Q: What does HSE06+D3 give for gamma-H4NBr (P4/nmm, No. 129)?
A: The shear modulus (Hill average) is 9.51 GPa, the Young's modulus (Hill average) is 23.55 GPa, the elastic constant C11 is 29.59 GPa, the elastic constant C12 is 14.80 GPa, the elastic constant C13 is 6.00 GPa and the elastic constant C33 is 24.85 GPa.

Q: What does DFT (PBEsol) give for Ag2SbS3 (Imm2, No. 44)?
A: The shear modulus (Hill average) is 13.12 GPa, the Young's modulus (Hill average) is 36.00 GPa, the Poisson's ratio (Hill average) is 0.372, the longitudinal speed of sound in a polycrystal is 3.526 km/s, the transverse speed of sound in a polycrystal is 1.593 km/s and the elastic Debye temperature is 187.5 K.

Task: estimate the PET-MAD-S 1.6 (machine-learned potential) result for Y3Pd4Ga4 (Immm).
Answer: shear modulus (Hill average) 28.80 GPa, Young's modulus (Hill average) 78.91 GPa, Poisson's ratio (Hill average) 0.370, longitudinal speed of sound in a polycrystal 4.236 km/s, transverse speed of sound in a polycrystal 1.924 km/s and elastic Debye temperature 242.7 K

Task: estimate the SevenNet-0 (machine-learned potential) result for Rb2LiCdF6 (Fm-3m).
Answer: shear modulus (Hill average) 13.34 GPa, Young's modulus (Hill average) 35.87 GPa, elastic constant C11 50.15 GPa, elastic constant C12 32.62 GPa, elastic constant C44 17.67 GPa and Poisson's ratio (Hill average) 0.345

Q: What does MACE-MPA-0 (machine-learned potential) give for Mg4NiCu (P4/mcc, No. 124)?
A: The shear modulus (Hill average) is 22.06 GPa, the Young's modulus (Hill average) is 58.21 GPa, the elastic constant C11 is 71.20 GPa, the elastic constant C12 is 53.00 GPa, the elastic constant C13 is 36.93 GPa and the elastic constant C33 is 87.17 GPa.

Task: estimate the DFT (PBEsol) result for Mg2Hg4Se5S (P1).
Answer: shear modulus (Hill average) 14.20 GPa, Young's modulus (Hill average) 38.98 GPa, highest zone-centre vibration of the computed cell 315.2 cm⁻¹, energy of mixing from MgHg2S3 and MgHg2Se3 in the Cm structure 3.822 meV/atom, Poisson's ratio (Hill average) 0.372 and longitudinal speed of sound in a polycrystal 3.283 km/s

Task: estimate the PET-OMAD-S (machine-learned potential) result for AuBi2As (R3m, No. 160).
Answer: shear modulus (Hill average) 15.64 GPa, Young's modulus (Hill average) 43.48 GPa, elastic constant C11 73.95 GPa, elastic constant C12 51.26 GPa, elastic constant C13 66.48 GPa and elastic constant C33 108.9 GPa

Task: estimate the MACE-MPA-0 (machine-learned potential) result for Ta3Mo3Si8 (Amm2, No. 38).
Answer: shear modulus (Hill average) 135.5 GPa, Young's modulus (Hill average) 342.3 GPa, highest zone-centre vibration of the computed cell 355.4 cm⁻¹, energy of mixing from Mo3Si4 and Ta3Si4 in the I4/mmm structure -4.493 meV/atom, Poisson's ratio (Hill average) 0.263 and longitudinal speed of sound in a polycrystal 6.964 km/s

Q: What does DFT (PBEsol) give for CsCuTiSe3 (P21/m, No. 11)?
A: The shear modulus (Hill average) is 19.30 GPa, the Young's modulus (Hill average) is 48.93 GPa, the highest zone-centre vibration of the computed cell is 292.4 cm⁻¹, the median energy of the optical transitions is 2.418 eV, the Poisson's ratio (Hill average) is 0.267 and the longitudinal speed of sound in a polycrystal is 3.373 km/s.

Q: What does PET-OMat-S (machine-learned potential) give for BaHfP2 (C2/m, No. 12)?
A: The shear modulus (Hill average) is 44.83 GPa, the Young's modulus (Hill average) is 111.8 GPa, the Poisson's ratio (Hill average) is 0.247, the longitudinal speed of sound in a polycrystal is 4.586 km/s, the transverse speed of sound in a polycrystal is 2.659 km/s and the elastic Debye temperature is 301.5 K.

Q: What does PET-OMat-S (machine-learned potential) give for Y3MoO6 (R-3, No. 148)?
A: The shear modulus (Hill average) is 58.82 GPa, the Young's modulus (Hill average) is 155.3 GPa, the elastic constant C11 is 235.8 GPa, the elastic constant C12 is 95.20 GPa, the elastic constant C13 is 113.3 GPa and the elastic constant C33 is 185.8 GPa.

Q: What does PET-MAD-S 1.6 (machine-learned potential) give for Ti6CuGa2 (P-62m, No. 189)?
A: The shear modulus (Hill average) is 57.15 GPa, the Young's modulus (Hill average) is 146.7 GPa, the elastic constant C11 is 195.9 GPa, the elastic constant C12 is 82.73 GPa, the elastic constant C13 is 79.27 GPa and the elastic constant C33 is 151.9 GPa.

Task: estimate the MACE-MPA-0 (machine-learned potential) result for Cr2MoVN4 (P-6m2, No. 187).
Answer: shear modulus (Hill average) 141.0 GPa, Young's modulus (Hill average) 366.9 GPa, elastic constant C11 474.1 GPa, elastic constant C12 182.9 GPa, elastic constant C13 221.2 GPa and elastic constant C33 597.3 GPa

Task: estimate the MACE-MPA-0 (machine-learned potential) result for Mg5ZnS5Se (R3, No. 146).
Answer: shear modulus (Hill average) 19.99 GPa, Young's modulus (Hill average) 53.40 GPa, elastic constant C11 83.28 GPa, elastic constant C12 45.94 GPa, elastic constant C13 38.21 GPa and elastic constant C33 78.46 GPa

Task: estimate the MACE-MPA-0 (machine-learned potential) result for Sr2SiO4 (Fddd, No. 70).
Answer: shear modulus (Hill average) 35.02 GPa, Young's modulus (Hill average) 92.20 GPa, Poisson's ratio (Hill average) 0.316, longitudinal speed of sound in a polycrystal 5.681 km/s, transverse speed of sound in a polycrystal 2.945 km/s and elastic Debye temperature 391.9 K

Q: What does PET-OMat-S (machine-learned potential) give for MnGaGe (P4/nmm, No. 129)?
A: The shear modulus (Hill average) is 52.34 GPa, the Young's modulus (Hill average) is 134.5 GPa, the elastic constant C11 is 144.1 GPa, the elastic constant C12 is 94.51 GPa, the elastic constant C13 is 62.74 GPa and the elastic constant C33 is 215.7 GPa.

Q: What does DFT (PBEsol) give for CaYPS (R3m, No. 160)?
A: The shear modulus (Hill average) is 49.19 GPa, the Young's modulus (Hill average) is 119.9 GPa, the elastic constant C11 is 137.0 GPa, the elastic constant C12 is 36.01 GPa, the elastic constant C13 is 43.24 GPa and the elastic constant C33 is 120.2 GPa.

Q: What does MACE-MPA-0 (machine-learned potential) give for Mn2Fe3Pd (C2/m, No. 12)?
A: The shear modulus (Hill average) is 75.54 GPa, the Young's modulus (Hill average) is 182.9 GPa, the Poisson's ratio (Hill average) is 0.210, the longitudinal speed of sound in a polycrystal is 4.895 km/s, the transverse speed of sound in a polycrystal is 2.964 km/s and the elastic Debye temperature is 421.9 K.

Task: estimate the MACE-MPA-0+D3(BJ) (machine-learned potential) result for Ba2SrIn2As2P2 (Cm, No. 8).
Answer: shear modulus (Hill average) 21.75 GPa, Young's modulus (Hill average) 55.98 GPa, highest zone-centre vibration of the computed cell 282.2 cm⁻¹, energy of mixing from Ba2SrIn2As4 and Ba2SrIn2P4 in the C2/m structure 4.420 meV/atom, Poisson's ratio (Hill average) 0.287 and longitudinal speed of sound in a polycrystal 3.748 km/s

Q: What does MACE-MPA-0 (machine-learned potential) give for ScTiIr (Pnma, No. 62)?
A: The shear modulus (Hill average) is 40.38 GPa, the Young's modulus (Hill average) is 109.6 GPa, the Poisson's ratio (Hill average) is 0.357, the longitudinal speed of sound in a polycrystal is 4.581 km/s, the transverse speed of sound in a polycrystal is 2.159 km/s and the elastic Debye temperature is 274.9 K.

Task: estimate the PET-OMAD-S (machine-learned potential) result for Ag6Cd2HgSn3S6Se6 (P1, No. 1).
Answer: shear modulus (Hill average) 13.32 GPa, Young's modulus (Hill average) 36.76 GPa, highest zone-centre vibration of the computed cell 326.9 cm⁻¹, energy of mixing from Ag2HgSnS2Se2 and Ag2CdSnS2Se2 in the P1 structure -0.136 meV/atom, Poisson's ratio (Hill average) 0.380 and longitudinal speed of sound in a polycrystal 3.479 km/s

Q: What does HISS give for SrVAlS4 (P4/nbm)?
A: The shear modulus (Hill average) is 19.32 GPa, the Young's modulus (Hill average) is 49.57 GPa, the elastic constant C11 is 60.46 GPa, the elastic constant C12 is 20.40 GPa, the elastic constant C13 is 18.63 GPa and the elastic constant C33 is 120.1 GPa.

Q: What does DFT (PBEsol) give for Cd2ZnS2Te (Imm2)?
A: The shear modulus (Hill average) is 19.43 GPa, the Young's modulus (Hill average) is 52.36 GPa, the Poisson's ratio (Hill average) is 0.347, the longitudinal speed of sound in a polycrystal is 3.996 km/s and the transverse speed of sound in a polycrystal is 1.933 km/s.

Q: What does MACE-MPA-0 (machine-learned potential) give for NiPdAu4Sn8 (C2/m)?
A: The shear modulus (Hill average) is 16.12 GPa, the Young's modulus (Hill average) is 45.06 GPa, the highest zone-centre vibration of the computed cell is 195.0 cm⁻¹, the energy of mixing from PdAu2Sn4 and NiAu2Sn4 in the R-3m structure is 1.314 meV/atom, the Poisson's ratio (Hill average) is 0.397 and the longitudinal speed of sound in a polycrystal is 3.125 km/s.